compound & space group & functional & average distance from Hf to its 15 nearest neighbors [Å] & average distance from Nb to its 15 nearest neighbors [Å] \\
\hline
Hf$_{3}$NbPt$_{4}$Ge$_{4}$ & Pm, monoclinic & DFT (r2SCAN) & 3.066 & 3.058 \\